{"compound": "BeSiP₂", "space_group": "I4̄2d", "system": "start: r²SCAN", "method": "G₀W₀@r2SCAN", "lowest direct bandgap relative to the fundamental bandgap (one-shot GW from r2SCAN) [eV]": 0.00}